Calculated properties

crystal	symmetry	method	result
orthorhombic Al3Zn2Sb3Se2	Imm2	a calculation of effective masses (r2SCAN on HSE06's structure, without spin-orbit coupling)	effective hole mass mh* along the direction of smallest mass 0.12 mₑ; highest hole effective mass in any crystal direction 14.35 mₑ; VB1–VB2 splitting at the VBM 0.69 eV; smallest splitting between the lowest and next conduction bands near the conduction band minimum 0.65 eV; minimum VB1–VB2 splitting over states near the VBM 0.39 eV; r2SCAN mean effective mass m* of the heavier carrier type 0.30 mₑ
NaSrBO3	Pnma	HSE06	calculated E_gap 5.93 eV